First-principles data

DFT (r2SCAN) predicts that Y4SiCSb [#63] has a reflectivity for light of wavelength 450 nm of 37 %, a reflectivity for light of wavelength 550 nm of 41 %, a reflectivity for light of wavelength 633 nm of 39 % and a reflectivity for light of wavelength 650 nm of 39 %.
DFT (r2SCAN) predicts that PdPt3Ga [#63] has a reflectivity for light of wavelength 450 nm of 60 %, a reflectivity for light of wavelength 550 nm of 63 %, a reflectivity for light of wavelength 633 nm of 65 % and a reflectivity for light of wavelength 650 nm of 66 %.
DFT (r2SCAN) gives Y2Rh3IrP4 [P-4m2] a reflectivity for light of wavelength 450 nm of 43 %, a reflectivity for light of wavelength 550 nm of 47 %, a reflectivity for light of wavelength 633 nm of 48 % and a reflectivity for light of wavelength 650 nm of 50 %.
DFT (r2SCAN) predicts that Y5AgAl4 [#123] has a reflectivity for light of wavelength 450 nm of 57 %, a reflectivity for light of wavelength 550 nm of 59 %, a reflectivity for light of wavelength 633 nm of 60 % and a reflectivity for light of wavelength 650 nm of 60 %.
DFT (r2SCAN) predicts that Ca5Pt3 [#193] has a reflectivity for light of wavelength 450 nm of 35 %, a reflectivity for light of wavelength 550 nm of 57 %, a reflectivity for light of wavelength 633 nm of 62 % and a reflectivity for light of wavelength 650 nm of 61 %.
r2SCAN+rVV10 gives Sc4Bi3Se [Cmmm] a reflectivity for light of wavelength 450 nm of 43 %, a reflectivity for light of wavelength 550 nm of 41 %, a reflectivity for light of wavelength 633 nm of 41 % and a reflectivity for light of wavelength 650 nm of 41 %.
DFT (r2SCAN) gives Zr2N [#166] a reflectivity for light of wavelength 450 nm of 42 %, a reflectivity for light of wavelength 550 nm of 48 %, a reflectivity for light of wavelength 633 nm of 52 % and a reflectivity for light of wavelength 650 nm of 52 %.
DFT (r2SCAN) gives MgNi2Ga5 [#71] a reflectivity for light of wavelength 450 nm of 54 %, a reflectivity for light of wavelength 550 nm of 60 %, a reflectivity for light of wavelength 633 nm of 64 % and a reflectivity for light of wavelength 650 nm of 63 %.